First-principles data

Within r²SCAN, SrCuGe3 [I4mm] is found to have a ρ of 6.141 g/cm3, a mean nearest-neighbour distance of 2.638 Å, an a-axis length of 4.461 Å, a c-axis length of 10.03 Å and a ⟨dNN⟩ (Cu site, 5-fold coordination) of 2.479 Å.
Within r²SCAN, HfSnO4 [I4_1/amd] is found to have a ρ of 7.698 g/cm3, a mean nearest-neighbour distance of 1.961 Å, an a-axis length of 6.759 Å, a c-axis length of 6.822 Å and a ⟨dNN⟩ (Sn site, 4-fold coordination) of 1.933 Å.
Hf3C [Immm] was studied in r²SCAN, where its ρ equals 12.44 g/cm3, its mean nearest-neighbour distance equals 2.255 Å and its mean Hf–neighbor distance (2 nearest neighbors) equals 2.258 Å.
La3YNi4 [Cm] was studied in r²SCAN, where its ρ equals 6.997 g/cm3, its mean nearest-neighbour distance equals 2.762 Å, its a-axis length equals 7.614 Å, its lattice parameter b equals 8.681 Å, its c-axis length equals 5.643 Å and its conventional unit-cell parameter β equals 109.6 deg.